tetragonal In4ZnSc5 [P4/mmm] / r2SCAN / EFG tensor eigenvalue Vzz for Zn: 3.20 ×10²¹ V/m² / asymmetry parameter η of the Zn EFG tensor: 0.00 / modulus of the zinc nuclear quadrupole coupling e²Qq/h: 9.43 MHz / highest ν_NQR(Zn): 2.83 MHz
tetragonal Al4Au3MgLa2 [P-4m2] / r2SCAN / distance between the nearest gold and aluminum atoms: 2.53 Å / distance between the nearest magnesium and aluminum atoms: 2.71 Å / distance between the nearest lanthanum and aluminum atoms: 3.35 Å
monoclinic Sr8AsN4 [C2/m] / r²SCAN+rVV10 / ΔEf: -0.83 eV atom⁻¹
rhombohedral UO2F2 (uranyl difluoride) [R-3m] / r²SCAN + SOC / spin-orbit-induced spin splitting in the valence band: 0.00 meV / spin-splitting parameter α of the valence band: 0.00 eV Å / spin-orbit-induced spin splitting in the conduction band: 0.00 meV / k-linear conduction-band spin-splitting coefficient: 0.00 eV Å